Calculated properties

PBEsol (partly with r2SCAN force constants) + T-matrix and Boltzmann transport run on 4H-SiC (space group P63mc), interstitial Mn, 4H polytype, charge +1, no free-carrier scattering, 1e20 defects/cm³, averaged over directions (remark: the same calculation in r2SCAN missed its lab check on dopants that give free carriers; the defect's scattering is probably a little low) finished: phonon thermal conductivity at 300 K with mean free paths limited to 20 nm by boundary scattering = 24.0 W/(m·K), phonon thermal conductivity at 300 K with mean free paths limited to 100 nm by boundary scattering = 52.0 W/(m·K), phonon thermal conductivity at 300 K with mean free paths limited to 1000 nm by boundary scattering = 104 W/(m·K)